First-principles data

Formula	Space group	System	Theory	Result
HfZr2VS8	P-4m2	-	MACE-MPA-0 (machine-learned potential)	formation energy per atom -1.09 eV atom⁻¹
La3Pd3As4	I-43d	-	MACE-MPA-0 (machine-learned potential)	cell volume per atom 22.9 Å^3/atom
Ti2Se2STe	P3m1	at 4 GPa	LDA	density of states at the Fermi energy 0.652 states/eV per atom
Ba4Bi3	I-43d	biaxially strained by -1.5% in the (111) plane	r²SCAN	calculated energy band gap 0.00 eV